Task: estimate the HSE06 + SOC result for the junction between Ge and Zn₀.₆₂₅Mg₀.₃₇₅S₀.₂₅Se₀.₇₅ grown on Ge(110).
Answer: valence band discontinuity ΔEv (positive if higher in Ge) 2.027 eV, calculated bandgap of Ge 0.716 eV and calculated bandgap of Zn₀.₆₂₅Mg₀.₃₇₅S₀.₂₅Se₀.₇₅ 2.851 eV

Task: estimate the a dielectric-dependent hybrid + SOC result for the junction between SrHfₓTi₁₋ₓO₃ (x = 0.5) and KTaO₃ grown on SrHf₀.₅Ti₀.₅O₃(001).
Answer: valence band discontinuity ΔEv (positive if higher in SrHf₀.₅Ti₀.₅O₃) -0.134 eV, calculated bandgap of SrHf₀.₅Ti₀.₅O₃ 4.728 eV and calculated bandgap of KTaO₃ 3.755 eV

Task: estimate the a dielectric-dependent hybrid + SOC result for the junction between YScO₃ and LaAlₓSc₁₋ₓO₃ (x = 0.75) grown on YScO₃(001).
Answer: valence band discontinuity ΔEv (positive if higher in YScO₃) -0.035 eV, calculated bandgap of YScO₃ 6.718 eV and calculated bandgap of LaAl₀.₇₅Sc₀.₂₅O₃ 6.029 eV

Q: What does HSE06 + SOC give for the junction between CdₓMg₁₋ₓSe (x = 0.125) and InAs grown on InAs(110)?
A: The valence band discontinuity ΔEv (positive if higher in Cd₀.₁₂₅Mg₀.₈₇₅Se) is -1.558 eV, the calculated bandgap of Cd₀.₁₂₅Mg₀.₈₇₅Se is 2.921 eV and the calculated bandgap of InAs is 0.300 eV.

Q: What does HSE06 + SOC give for the junction between AlₓGa₁₋ₓN (x = 0.125) and In₀.₀₆₂₅Al₀.₈₁₂₅Ga₀.₁₂₅N grown on GaN(0001) (remark: this method failed a lab check: barrier for holes)?
A: The valence band discontinuity ΔEv (positive if higher in Al₀.₁₂₅Ga₀.₈₇₅N) is 0.348 eV.

Q: What does a dielectric-dependent hybrid + SOC give for the junction between CaHfₓSn₁₋ₓO₃ (x = 0.75) and LaScO₃ grown on CaHf₀.₇₅Sn₀.₂₅O₃(001)?
A: The valence band discontinuity ΔEv (positive if higher in CaHf₀.₇₅Sn₀.₂₅O₃) is -0.629 eV, the calculated bandgap of CaHf₀.₇₅Sn₀.₂₅O₃ is 6.655 eV and the calculated bandgap of LaScO₃ is 6.204 eV.

Q: What does HSE06 + SOC give for the junction between GaN and In₀.₁₂₅Al₀.₂₅Ga₀.₆₂₅N grown on In₀.₁₂₅Ga₀.₈₇₅N(0001) (remark: this method failed a lab check: barrier for holes)?
A: The valence band discontinuity ΔEv (positive if higher in GaN) is 0.127 eV.

Task: estimate the a dielectric-dependent hybrid + SOC result for the junction between β-Al₀.₅In₀.₂₅Ga₁.₂₅O₃ and β-AlInₓGa₁₋ₓO₃ (x = 0.25) grown on β-Al₀.₅In₀.₂₅Ga₁.₂₅O₃(010) (remark: this method failed a lab check: barrier for holes).
Answer: valence band discontinuity ΔEv (positive if higher in β-Al₀.₅In₀.₂₅Ga₁.₂₅O₃) 0.167 eV

Task: estimate the HSE06 + SOC result for the junction between InAs and Hg₀.₄₃₇₅Cd₀.₀₆₂₅Mg₀.₅S₀.₄₃₇₅Te₀.₅₆₂₅ grown on InAs(110).
Answer: valence band discontinuity ΔEv (positive if higher in InAs) 0.396 eV, calculated bandgap of InAs 0.300 eV and calculated bandgap of Hg₀.₄₃₇₅Cd₀.₀₆₂₅Mg₀.₅S₀.₄₃₇₅Te₀.₅₆₂₅ 1.274 eV

Q: What does HSE06 + SOC give for the junction between Mg₀.₃₇₅Cd₀.₁₂₅Zn₀.₅O and ZnO grown on ZnO(10−10) (remark: this method failed a lab check: barrier for holes)?
A: The valence band discontinuity ΔEv (positive if higher in Mg₀.₃₇₅Cd₀.₁₂₅Zn₀.₅O) is -0.366 eV.

Task: estimate the a dielectric-dependent hybrid + SOC result for the junction between YScO₃ and BiGaₓIn₁₋ₓO₃ (x = 0.5) grown on KTaO₃(001).
Answer: valence band discontinuity ΔEv (positive if higher in YScO₃) -0.557 eV, calculated bandgap of YScO₃ 6.529 eV and calculated bandgap of BiGa₀.₅In₀.₅O₃ 3.719 eV

Q: What does a dielectric-dependent hybrid + SOC give for the junction between β-(AlₓGa₁₋ₓ)₂O₃ (x = 0.375) and β-AlGaO₃ grown on β-Ga₂O₃(001) (remark: this method failed a lab check: barrier for holes)?
A: The valence band discontinuity ΔEv (positive if higher in β-Al₀.₇₅Ga₁.₂₅O₃) is 0.069 eV.

Task: estimate the a dielectric-dependent hybrid + SOC result for the junction between LaAlₓLu₁₋ₓO₃ (x = 0.75) and KTaₓNb₁₋ₓO₃ (x = 0.75) grown on LaAl₀.₇₅Lu₀.₂₅O₃(001).
Answer: valence band discontinuity ΔEv (positive if higher in LaAl₀.₇₅Lu₀.₂₅O₃) 0.426 eV, calculated bandgap of LaAl₀.₇₅Lu₀.₂₅O₃ 5.942 eV and calculated bandgap of KTa₀.₇₅Nb₀.₂₅O₃ 3.574 eV

Task: estimate the a dielectric-dependent hybrid + SOC result for SrSnO3/SrZrO3 on SrZrO3(001).
Answer: valence band discontinuity ΔEv (positive if higher in SrSnO₃) -0.069 eV, calculated bandgap of SrSnO₃ 4.023 eV and calculated bandgap of SrZrO₃ 5.925 eV

Q: What does a dielectric-dependent hybrid + SOC give for the junction between AgTaO₃ and K₀.₅Ag₀.₅Ta₀.₇₅Nb₀.₂₅O₃ grown on SrTiO₃(001)?
A: The valence band discontinuity ΔEv (positive if higher in AgTaO₃) is 0.225 eV, the calculated bandgap of AgTaO₃ is 3.285 eV and the calculated bandgap of K₀.₅Ag₀.₅Ta₀.₇₅Nb₀.₂₅O₃ is 3.162 eV.

Task: estimate the a dielectric-dependent hybrid + SOC result for SrHfO3/LaLuO3 on LaLuO3(001).
Answer: valence band discontinuity ΔEv (positive if higher in SrHfO₃) -0.735 eV, calculated bandgap of SrHfO₃ 6.259 eV and calculated bandgap of LaLuO₃ 6.562 eV

Task: estimate the a dielectric-dependent hybrid + SOC result for the junction between BaₓSr₁₋ₓHfO₃ (x = 0.5) and SrZrO₃ grown on LaIn₀.₅Y₀.₅O₃(001).
Answer: valence band discontinuity ΔEv (positive if higher in Ba₀.₅Sr₀.₅HfO₃) 0.075 eV, calculated bandgap of Ba₀.₅Sr₀.₅HfO₃ 5.946 eV and calculated bandgap of SrZrO₃ 5.823 eV

Task: estimate the a dielectric-dependent hybrid + SOC result for Sr0.5Pb0.5TiO3/KNbO3 on PrScO3(001).
Answer: valence band discontinuity ΔEv (positive if higher in Sr₀.₅Pb₀.₅TiO₃) 0.732 eV, calculated bandgap of Sr₀.₅Pb₀.₅TiO₃ 2.640 eV and calculated bandgap of KNbO₃ 2.821 eV

Q: What does HSE06 + SOC give for the junction between AlₓGa₁₋ₓAs (x = 0.3125) and ZnSe₁₋ₓTeₓ (x = 0.0625) grown on Ge(110)?
A: The valence band discontinuity ΔEv (positive if higher in Al₀.₃₁₂₅Ga₀.₆₈₇₅As) is 0.678 eV, the calculated bandgap of Al₀.₃₁₂₅Ga₀.₆₈₇₅As is 1.719 eV and the calculated bandgap of ZnSe₀.₉₃₇₅Te₀.₀₆₂₅ is 2.186 eV.

Q: What does a dielectric-dependent hybrid + SOC give for the junction between β-(AlₓGa₁₋ₓ)₂O₃ (x = 0.375) and β-(AlₓGa₁₋ₓ)₂O₃ (x = 0.25) grown on β-Al₀.₇₅Ga₁.₂₅O₃(−201) (remark: this method failed a lab check: barrier for holes)?
A: The valence band discontinuity ΔEv (positive if higher in β-Al₀.₇₅Ga₁.₂₅O₃) is -0.089 eV.

Q: What does a dielectric-dependent hybrid + SOC give for the junction between SrₓPb₁₋ₓSnO₃ (x = 0.5) and Ba₀.₅Sr₀.₅Hf₀.₇₅Ti₀.₂₅O₃ grown on Sr₀.₅Pb₀.₅SnO₃(001)?
A: The valence band discontinuity ΔEv (positive if higher in Sr₀.₅Pb₀.₅SnO₃) is 0.653 eV, the calculated bandgap of Sr₀.₅Pb₀.₅SnO₃ is 3.290 eV and the calculated bandgap of Ba₀.₅Sr₀.₅Hf₀.₇₅Ti₀.₂₅O₃ is 4.626 eV.

Q: What does a dielectric-dependent hybrid + SOC give for the junction between LaₓBi₁₋ₓInO₃ (x = 0.5) and BaₓSr₁₋ₓHfO₃ (x = 0.5) grown on Ba₀.₅Sr₀.₅HfO₃(001)?
A: The valence band discontinuity ΔEv (positive if higher in La₀.₅Bi₀.₅InO₃) is 1.097 eV, the calculated bandgap of La₀.₅Bi₀.₅InO₃ is 3.975 eV and the calculated bandgap of Ba₀.₅Sr₀.₅HfO₃ is 6.000 eV.

Task: estimate the a dielectric-dependent hybrid + SOC result for the junction between KNbO₃ and KₓNa₁₋ₓTaO₃ (x = 0.5) grown on SrTiO₃(001).
Answer: valence band discontinuity ΔEv (positive if higher in KNbO₃) 0.167 eV, calculated bandgap of KNbO₃ 2.983 eV and calculated bandgap of K₀.₅Na₀.₅TaO₃ 4.009 eV

Q: What does a dielectric-dependent hybrid + SOC give for the junction between KTaₓSb₁₋ₓO₃ (x = 0.5) and KTaₓNb₁₋ₓO₃ (x = 0.5) grown on SrTiO₃(001)?
A: The valence band discontinuity ΔEv (positive if higher in KTa₀.₅Sb₀.₅O₃) is -0.483 eV, the calculated bandgap of KTa₀.₅Sb₀.₅O₃ is 5.484 eV and the calculated bandgap of KTa₀.₅Nb₀.₅O₃ is 3.378 eV.